{"compound": "InAlSe3", "space_group": "Cmc21", "system": "+3% biaxial strain in the (010) plane, other dimensions held", "method": "PET-OMAD-S+D3(BJ) (machine-learned potential)", "energy relative to the unstrained structure [meV per atom]": 16.33, "mean in-plane stress σ_∥ (positive = tensile) [GPa]": 3.392}
{"compound": "FeAlSn", "space_group": "I4mm", "system": "(001) biaxial strain, ε = +2.25%", "method": "SOGGA11", "computed band-gap energy [eV]": 0.00}
{"compound": "In3As2Sb", "space_group": "Immm", "method": "PET-OMAD-S (machine-learned potential)", "ΔH_f [eV per atom]": -0.03}
{"compound": "FeCoNi2B4", "space_group": "Pm", "method": "r²SCAN", "ΔH_f [eV per atom]": -0.25}